First-principles data

Calculations on a near-interface V_O–F defect in the Al2O3/In0.5Ga0.5As(110) stack (0.3 Å deep in amorphous Al2O3, taking interface 1, its contact with the top (110) face of In0.5Ga0.5As, as the origin) with HISS (remark: one site in one model; shallow levels aren't counted) yield a stable charge across the gap of In0.5Ga0.5As of 1 e.